Computed values

| formula | system | functional | remark | interaction energy at a separation of 2.2 Å [eV] |
|---|---|---|---|---|
| an isolated pair of neutral Ca and Ta atoms | lowest electronic state found, relative to the separate atoms | scalar-relativistic MP2 | not checked against measurements; lacks spin-orbit coupling, which matters here; less sure, as one determinant describes the pair poorly | 1.242 |